## CoNi$_{2}$Pb (space group P4/mmm, tetragonal)
PBEsol results
density: 12.12 g/cm³
mean distance to the nearest neighbour: 2.629 Å
lattice constant a: 3.717 Å
lattice constant c: 3.804 Å
mean distance from the Pb site to its 12 nearest neighbours: 2.649 Å

## RuCu$_{3}$Ti$_{5}$ (space group I-4m2, tetragonal)
r2SCAN results
density: 5.835 g/cm³
mean distance to the nearest neighbour: 2.427 Å
lattice constant a: 4.178 Å
lattice constant c: 17.32 Å
mean distance from the Ti site to its first shell of neighbours: 2.782 Å

## Sc$_{2}$O$_{3}$ (scandium(III) oxide) (space group P-3m1, trigonal)
PBEsol results
density: 4.215 g/cm³
mean distance to the nearest neighbour: 2.097 Å
lattice constant a: 3.362 Å
lattice constant c: 5.550 Å
shortest distance from Sc to another atom: 2.025 Å
measured: Sc2O3 (cubic, Ia-3): density 3.85 g/cm³

## Ru$_{3}$Ag$_{2}$Cu$_{2}$ (space group I4mm, tetragonal)
r2SCAN results
density: 10.85 g/cm³
mean distance to the nearest neighbour: 2.625 Å
lattice constant a: 2.709 Å
lattice constant c: 26.96 Å
mean distance from the Ru site to its 12 nearest neighbours: 2.696 Å

## WSn2S4Se2 (space group C2/m)
rVV10 results
density: 5.545 g/cm³
mean distance to the nearest neighbour: 2.547 Å
lattice constant a: 13.49 Å
lattice constant b: 3.635 Å
lattice constant c: 8.759 Å
β of the conventional cell: 99.41 °

## Zr$_{8}$In$_{4}$GaSn$_{3}$ (space group I4/mmm, tetragonal)
r2SCAN results
density: 7.735 g/cm³
mean distance to the nearest neighbour: 3.084 Å
lattice constant a: 6.318 Å
lattice constant c: 17.37 Å
mean distance from the Sn site to its 12 nearest neighbours: 3.104 Å

## Ti$_{3}$MnPt$_{12}$ (space group Im-3m, cubic)
r2SCAN results
density: 17.54 g/cm³
mean distance to the nearest neighbour: 2.753 Å
lattice constant a: 7.835 Å
mean distance from the Ti site to its 12 nearest neighbours: 2.763 Å

## ordered Na$_{0.25}$Li$_{0.75}$O (space group P-1, triclinic), P-1 ordering, 56% unlike pairs
PBEsol results
remark: doubtful: the cells may differ in a second way, such as a distortion that only some of them made, so their differences needn't come from the stated change
density: 2.271 g/cm³
mean distance to the nearest neighbour: 1.774 Å

## TiMnRh$_{2}$ (space group P4/mmm, tetragonal)
PBEsol results
remark: not the ground state
density: 9.289 g/cm³
mean distance to the nearest neighbour: 2.630 Å
lattice constant a: 4.068 Å
mean distance from the Ti site to its 8 nearest neighbours: 2.630 Å

## ZnMnO2F2 (space group Cmmm)
r²SCAN+rVV10 results
density: 4.848 g/cm³
mean distance to the nearest neighbour: 1.875 Å
lattice constant a: 6.083 Å
lattice constant b: 7.083 Å
lattice constant c: 3.026 Å
mean distance from the Zn site to its 6 nearest neighbours: 2.076 Å

## Au$_{8}$Zn$_{2}$Mg (space group C2/m, monoclinic)
PBEsol results
density: 15.91 g/cm³
mean distance to the nearest neighbour: 2.717 Å
lattice constant a: 14.46 Å
lattice constant b: 4.019 Å
lattice constant c: 6.586 Å
β of the conventional cell: 109.3 °

## WO3 (space group P6/mmm)
r2SCAN results
remark: doubtful: two programs disagree under PBEsol
density: 8.997 g/cm³
measured: WO3 (P21/c): density 7.16 g/cm³ (crystalline, approximate)

## K$_{4}$CuCl$_{5}$ (space group R3m, rhombohedral)
HSE06 results
density: 1.738 g/cm³
mean distance to the nearest neighbour: 2.821 Å
lattice constant a: 4.667 Å
lattice constant c: 60.37 Å
mean distance from the K site to its 4 nearest neighbours: 2.996 Å

## Sn$_{2}$GeMgSe$_{4}$ (space group Pm, monoclinic)
r²SCAN+rVV10 results
density: 5.407 g/cm³
mean distance to the nearest neighbour: 2.645 Å
lattice constant a: 4.292 Å
lattice constant b: 4.022 Å
lattice constant c: 11.68 Å
β of the conventional cell: 97.91 °

## CsKCa2Sb2 (space group P4mm)
HSE06 results
density: 3.281 g/cm³
mean distance to the nearest neighbour: 3.377 Å
lattice constant a: 5.407 Å
lattice constant c: 8.583 Å
mean distance from the Sb site to its 4 nearest neighbours: 3.175 Å

## SrTiO3 (space group P4mm)
PBEsol results
density: 5.175 g/cm³
mean distance to the nearest neighbour: 2.074 Å
lattice constant a: 3.886 Å
lattice constant c: 3.899 Å
mean distance from the Sr site to its 12 nearest neighbours: 2.751 Å
measured: SrTiO3 (tausonite, cubic perovskite, Pm-3m): density 5.12 g/cm³